First-principles data

According to MACE-MPA-0 (machine-learned potential), Ba₂Ir₂Al₇Cd in P2/m (remark: without LO-TO splitting) has a highest zone-center phonon frequency of 423 cm⁻¹.